Within PET-MAD-S 1.6+D3(BJ) (machine-learned potential), CsKS (space group P4/nmm) is found to have a bulk elastic modulus of 19 GPa.
Within PET-OMAD-S (machine-learned potential), IrNb8 (space group I4/mmm) is found to have a bulk elastic modulus of 171 GPa.
Within GGA-PBEsol, Pb4GeSe5 (space group I4) is found to have a bulk elastic modulus of 50 GPa.
Within r²SCAN, Na6TeSeH2 (space group Fm-3m) is found to have a bulk elastic modulus of 28 GPa.
Within GGA-PBEsol, Zn4HgSeTe4 (space group R3m) is found to have a bulk elastic modulus of 50 GPa.
Within r²SCAN, BiIrSr2O6 (space group P-1) (remark: not the ground state; doubtful) is found to have a bulk elastic modulus of 133 GPa.
In4Zr3HfN8 (space group I4mm) was studied in PET-MAD-S 1.6 (machine-learned potential), where its bulk elastic modulus equals 196 GPa.
Within PET-OMat-S (machine-learned potential), Sc4As3Te (space group P63/mmc) is found to have a bulk elastic modulus of 77 GPa.
Within PET-OMAD-S (machine-learned potential), TiZr2Si2 (space group P4/mbm) is found to have a bulk elastic modulus of 129 GPa.
MoV2Ge2 (space group P4/mbm) was studied in PET-OMat-S (machine-learned potential), where its bulk elastic modulus equals 173 GPa.
Within PET-MAD-S 1.6 (machine-learned potential), chalcopyrite TlAgS2 is found to have a bulk elastic modulus of 53 GPa.
Within MACE-MPA-0 (machine-learned potential), Pt4Ni4Ru4Ti3Ta (space group Immm) is found to have a bulk elastic modulus of 230 GPa.
Within EAM (force field), PtTi2Zr3 (space group Cmmm) (remark: doubtful: it relaxed to a cell whose proportions differ from the given one's by over 8%) is found to have a bulk elastic modulus of 121 GPa.
Within GGA-PBEsol, Mg6La2Ge3 (space group P-62m) is found to have a bulk elastic modulus of 55 GPa.
NiCoCa2O2 (space group I-42m) was studied in MACE-MPA-0 (machine-learned potential), where its bulk elastic modulus equals 79 GPa.
Within EAM (force field), Mo10W3TiTa2 (space group Pmmm) is found to have a bulk elastic modulus of 263 GPa.
PtNi3 (space group R-3m) was studied in r²SCAN, where its bulk elastic modulus equals 222 GPa.
PbMgSSe (space group P-6m2) was studied in GGA-PBEsol, where its bulk elastic modulus equals 61 GPa.
Within SevenNet-0 (machine-learned potential), GaHg2CuTe2S2 (space group C2) is found to have a bulk elastic modulus of 44 GPa.
CrPd2Ag (space group P4/mmm) was studied in GGA-PBEsol, where its bulk elastic modulus equals 162 GPa.
Within SevenNet-l3i5 (machine-learned potential), BiAuSr (space group F-43m) is found to have a bulk elastic modulus of 46 GPa.
GaAgMgCaSe4 (space group I-4) was studied in HSE, where its bulk elastic modulus equals 45 GPa.
Within PET-OMat-S (machine-learned potential), Rh2Co12NiPt (space group I4/mmm) is found to have a bulk elastic modulus of 151 GPa.
PtVB (space group Cmcm) was studied in GGA-PBEsol, where its bulk elastic modulus equals 268 GPa.